Q: What does MS-PBEl give for RuCo2CuAl4 (I4/mmm)?
A: The density of states within about 0.2 eV of the Fermi level is 0.292 states/eV per atom.

Q: What does WC give for Rb4MoS4 (P-43m, cubic)?
A: The largest spin moment on one atom is 1.422 μB.

Q: What does r²SCAN give for Sn4HgSe5 (I4/mmm, tetragonal)?
A: The volume is 26.5 Å³/atom.

Q: What does r²SCAN give for MoTiCSi (R3m, rhombohedral) (under 3 GPa pressure)?
A: The lattice constant a is 3.054 Å, the lattice constant c is 19.08 Å, the density is 5.944 g/cm³ and the mean distance to the nearest neighbour is 2.236 Å.